DFT results

At the transition-state theory on optB88-vdW//r2SCAN+rVV10 (no better than guessing on published processes) level, the initial uptake of tricarbonyl(trimethylenemethane)ruthenium after the inhibitor ethanol (100 Pa; a layer with a one-molecule gap in each cell wherever it stays) on clean Mo(110) vs. amorphous SiO$_{2}$ with 4.1 OH/nm² (under 10 Pa of precursor) (remark: r2SCAN+rVV10 missed its lab check on sticking probabilities; first steps on ideal surfaces, not a film's selectivity; one patch of a glass that a learned potential made; the limits are for a further step that takes 1 s or no time; the reference surface relaxed to a lower form; the slab has a lower form; this approach missed its lab check on selectivity; uptake on Mo(110) is rough) shows a lower bound on the uptake rate on Mo(110) relative to that on SiO$_{2}$ at 250 °C, as log10 of -6.4, a lower bound on the uptake rate on Mo(110) relative to that on SiO$_{2}$ at 350 °C, as log10 of -5.3, a log10(uptake rate on Mo(110) / uptake rate on SiO$_{2}$) at 250 °C, upper limit of -4.2 and a log10(uptake rate on Mo(110) / uptake rate on SiO$_{2}$) at 350 °C, upper limit of -1.4.